Simulation summary

| Crystal | Symmetry | Case | Theory | Result |
|---|---|---|---|---|
| trigonal MoSnS2Te2 | P-3m1, no. 164 | in the ZrSnS2Te2 lattice | rev-vdW-DF2 | 589 nm reflectivity 44.73 %; optical constant n at 589 nm 3.135; 589 nm extinction coefficient 2.365; optical constant n at 193 nm 0.992; 193 nm extinction coefficient 2.050 |
| BaAl2SnO6 | P21/c | at 2.5 GPa | rev-vdW-DF2 | computed energy band gap 2.97 eV |
| cubic Cs2NaCrF6 | Fm-3m, no. 225 | - | LDA+U | bulk modulus B 57 GPa |
| trigonal TaNbN2 | P-3m1, no. 164 | under biaxial strain of -0.75% in the (11-20) plane | PET-OMat-S (machine-learned potential) | volume per atom 10.9 Å³/atom |
| AlB4Sb5 | Imm2 | - | DFT-r2SCAN | heat of formation 0.31 eV atom⁻¹ |
| tetragonal Ba2BiNbO6 | I4/m, no. 87 | - | DFT-r2SCAN | orientationally averaged effective hole mass (harmonic average) 0.388 m₀ |
| orthorhombic HfZr2TiO8 | C222, no. 21 | under biaxial strain of -1.5% in the (010) plane | G0W0+BSE | ground-state direct-exciton binding energy 0.675 eV; energy of the lowest optically active exciton 4.510 eV; refractive index at 589 nm including excitonic effects 2.165 |
| tetragonal K2NiH4 | I4/mmm, no. 139 | - | DFT-r2SCAN | volume per atom 17.2 Å³/atom |